DFT results

(01-14)-oriented Hf2Hg2N surface (P-3m1, no. 164) by r2SCAN => workfunction 3.99 eV
HfHgB (P-3m1), (0001) surface by r2SCAN => workfunction 4.68 eV
(103)-oriented SrFe2As2 surface (I4/mmm, no. 139) by r2SCAN => workfunction 3.78 eV
(11-22)-oriented LaNi2Ir3 surface (P6/mmm, no. 191), ISPIN = 1 by PBEsol => workfunction 4.33 eV
YMgCu4 (F-43m), (100) surface by r2SCAN => workfunction 3.84 eV
(203)-oriented Ti9N7 surface (C2/m, no. 12) by r2SCAN => workfunction 2.96 eV
(001)-oriented Nb2ZnN surface (Cmcm, no. 63) by r2SCAN => workfunction 3.88 eV
Hf3NiPt2 (Cmcm), (311) surface, no spin by r2SCAN => workfunction 4.13 eV
(001)-oriented Ti29N35 surface (P-1, no. 2) by r2SCAN => workfunction 3.83 eV
CuSe (Cmcm), (110) surface by r2SCAN => workfunction 5.21 eV
(130)-oriented HfZr2CN2 surface (Immm, no. 71) by r2SCAN => workfunction 2.42 eV
(100)-oriented Sc3ZrN4 surface (I4/mmm, no. 139) by r2SCAN => workfunction 2.22 eV
(221)-oriented Nb3In surface (Pm-3n, no. 223) by r2SCAN => workfunction 3.94 eV
(100)-oriented LuNi4Sn surface (F-43m, no. 216), ISPIN = 1 by r2SCAN => workfunction 3.51 eV
(130)-oriented Zr3As surface (Cmcm, no. 63) by r2SCAN => workfunction 3.83 eV
(010)-oriented PdTaO4 surface (Cmmm, no. 65) by r2SCAN => workfunction 6.13 eV
Ta6S (C2/c), (110) surface by r2SCAN => workfunction 4.02 eV
(101)-oriented La3Fe2Sb6 surface (P2_1/m, no. 11) by r2SCAN => workfunction 4.26 eV
(211)-oriented Sm5NiBi2 surface (I4/mcm, no. 140) by r2SCAN => workfunction 2.80 eV
(310)-oriented La2InGe2 surface (P4/mbm, no. 127) by r2SCAN+rVV10 => workfunction 3.30 eV
(211)-oriented CsCl-type FeSi surface, ISPIN = 1 by r2SCAN => workfunction 4.85 eV
Nb3S4 (Pnnm), (011) surface by r2SCAN+rVV10 => workfunction 4.64 eV
(010)-oriented BiPd2RhTe2 surface (Pnma, no. 62) by PBEsol => workfunction 4.48 eV
(001)-oriented ordered AgCoTe2.5Se0.5 surface (Pmmn, no. 59) by r2SCAN => workfunction 3.82 eV